Computed values

Task: estimate the r2SCAN molecular dynamics result for the Al PKA in Al1 Sb1 in F-43m (9.95 eV PKA bonded to 4 Sb, 144-atom supercell, 0 K, recoil along [-1 1 0.2], 43° from the direction to a bonded neighbor, impact parameter 0.6 Å relative to the Al atom 4.3 Å ahead, single trajectory).
Answer: potential energy increase ΔU with respect to the ideal lattice after 36.41 fs 3.63 eV, potential energy increase ΔU with respect to the ideal lattice after 54.12 fs 5.56 eV, potential energy increase ΔU with respect to the ideal lattice after 82.91 fs 6.44 eV, potential energy increase ΔU with respect to the ideal lattice after 122.26 fs 6.94 eV, potential energy increase ΔU with respect to the ideal lattice after 179.82 fs 8.22 eV and potential energy increase ΔU with respect to the ideal lattice after 272.34 fs 7.67 eV

Task: estimate the r2SCAN molecular dynamics result for a recoiling W atom in WS2 (2H polytype, bonded to 6 S, 150-atom cell at 0 K, at r2SCAN+rVV10's lattice, kicked along [-1 0.73 0.27 -0.02], 55° from pointing at a bonded neighbour, on a line that passes 0.8 Å from the W atom 3.1 Å ahead, one trajectory after a recoil of 51.4 eV).
Answer: potential energy increase ΔU with respect to the ideal lattice after 96 fs 33.20 eV, potential energy increase ΔU with respect to the ideal lattice after 141.28 fs 33.75 eV, potential energy increase ΔU with respect to the ideal lattice after 210.53 fs 34.58 eV, potential energy increase ΔU with respect to the ideal lattice after 313.32 fs 34.08 eV, potential energy increase ΔU with respect to the ideal lattice after 473.98 fs 31.23 eV and potential energy increase ΔU with respect to the ideal lattice after 703.78 fs 26.54 eV